First-principles data

InGeO3 (P-31m) / r2SCAN meta-GGA / hydrogenic acceptor level depth EA − EV: 254.3 meV / hydrogenic acceptor radius: 3.4 Å / ionisation energy of a hydrogen-like donor: 56.2 meV / donor Bohr radius: 14.7 Å / static permittivity εs in the screened Coulomb potential of a point charge: 8.7
Cu3Ag3P2S8 (P1) / r2SCAN meta-GGA / hydrogenic acceptor level depth EA − EV: 142.7 meV / hydrogenic acceptor radius: 5.3 Å / ionisation energy of a hydrogen-like donor: 38.7 meV / donor Bohr radius: 19.5 Å / static permittivity εs in the screened Coulomb potential of a point charge: 9.5
YCsS4 (P4/nbm) / r²SCAN+rVV10 / hydrogenic acceptor level depth EA − EV: 185.9 meV / hydrogenic acceptor radius: 4.2 Å / ionisation energy of a hydrogen-like donor: 175.1 meV / donor Bohr radius: 4.8 Å / static permittivity εs in the screened Coulomb potential of a point charge: 8.9
SrNaP (P-62m) / r²SCAN+rVV10 / hydrogenic acceptor level depth EA − EV: 45.2 meV / hydrogenic acceptor radius: 10.0 Å / ionisation energy of a hydrogen-like donor: 26.7 meV / donor Bohr radius: 17.1 Å / static permittivity εs in the screened Coulomb potential of a point charge: 15.3